DFT results

crystal  symmetry  case  method  remark  result
Ni3PdSi4  P21/m, No. 11  (012) slab  DFT-r2SCAN  on (012), nearest to Si  ΔE‡_diss(H2O*, r²SCAN) 0.39 eV; transition-state (TS) energy for H2O splitting at the r2SCAN level -0.158 eV
orthorhombic B2Ru  -  (110) slab  DFT-r2SCAN  on (110), O next to B, H to Ru  ΔE‡_diss(H2O*, r²SCAN) 0.36 eV; EFS(H2O dissociation, adjacent fragments, r²SCAN) -1.30 eV; transition-state (TS) energy for H2O splitting at the r2SCAN level -0.19 eV